We ran rMS-RPBEl on D019 Fe3Ga (P63/mmc) and found that its N(E) within ~0.4 eV of E<sub>F</sub> is 0.635 states/eV per atom, its degree of spin polarisation around E<sub>F</sub> is -38.11 % and its highest spin moment of any atom is 2.398 μ_B. Measurements on Fe3Ga (Fm-3m) find an ordered moment of 1.5 μB (for Fe, 298 K, site A).